Calculations on Zr5N6 (C2/m, no. 12) with r²SCAN yield a compression modulus of 219 GPa.
With r2SCAN+rVV10, we obtain for CsLiMgS2 (I-4m2, no. 119) a compression modulus of 31 GPa.
Calculations on Y3Mg3Zn2Al (P-62m, no. 189) with r²SCAN yield a compression modulus of 58 GPa.
Calculations on AgBi2O3F (P21/m) with r2SCAN+rVV10 yield a compression modulus of 62 GPa.
With r²SCAN, we obtain for Sr3Rh7B2 (R-3m) a compression modulus of 127 GPa.
With r²SCAN, we obtain for YFeC2 (Amm2, no. 38) a compression modulus of 153 GPa.
With r²SCAN, we obtain for SrMg2Al2 (I4/mmm) a compression modulus of 42 GPa.
Calculations on Ba5LaO6 (C2/m, no. 12) with r²SCAN yield a compression modulus of 81 GPa.
With r²SCAN, we obtain for Cr3Al (Pm-3n, no. 223) a compression modulus of 88 GPa.
With r²SCAN, we obtain for CaCu2In5 (Immm) a compression modulus of 61 GPa.
Calculations on CsB9H14 (P-1, no. 2) with r²SCAN yield a compression modulus of 9 GPa.
With r²SCAN, we obtain for ScRuAl3 (Pm-3m, no. 221) a compression modulus of 131 GPa.
Calculations on Ti3CuGa2 (Cmmm, no. 65) with r²SCAN yield a compression modulus of 126 GPa.
Calculations on Zn2FeIrO6 (P21/c) with r2SCAN+U yield a compression modulus of 203 GPa.
Calculations on K2PbF4 (Pbam, no. 55) with r²SCAN yield a compression modulus of 33 GPa.
With r2SCAN+U, we obtain for SrVO3 (P21/m, no. 11) a compression modulus of 85 GPa.